Computed values

Na₅Zr₂S₃ (space group P6̄m2, hexagonal) was studied in r2SCAN, where its formation energy per atom equals -1.03 eV/atom.
MgTiNi₂Sb₂ (space group R3m, rhombohedral) was studied in r2SCAN, where its formation energy per atom equals -0.60 eV/atom.
Within PBEsol, LiScCo₂Ga₂ (space group Cmc2₁, orthorhombic) is found to have a formation energy per atom of -0.37 eV/atom.
CsCd₃ScS₅ (space group R3m, rhombohedral) was studied in r2SCAN, where its formation energy per atom equals -1.25 eV/atom.